## Cd3PbS4 in Cm, biaxial ε_∥ = +3%, (100) plane
HSE06 results
calculated minimum direct band gap: 2.631 eV
strain energy per atom: 8.322 meV per atom
mean in-plane normal stress in the tension-positive convention: 1.407 GPa

## BaSn2S3 in C2/c
DD-RSH-CAM results
calculated minimum direct band gap: 2.492 eV

## Ga2Zn2O5 in R3m, keeping the Cd2Ga2O5 lattice
vdW-DF-cx results
calculated minimum direct band gap: 0.654 eV

## CdRb2F4 in I4/mmm, biaxial ε_∥ = +0.8%, (001) plane
MGGAC results
calculated minimum direct band gap: 6.095 eV